Computed values

| Compound | Symmetry | Functional | Density [g/cm³] | Energy above competing phases [meV/atom] | Cohesive energy [eV/atom] | States at Fermi level [per eV per atom] |
|---|---|---|---|---|---|---|
| Y3Pt | Pnma | r2SCAN | 6.84 | -7 | 5.27 | 0.97 |
| Pd3Ga5Si | Imm2 | r2SCAN | 7.57 | 50 | 3.86 | 0.31 |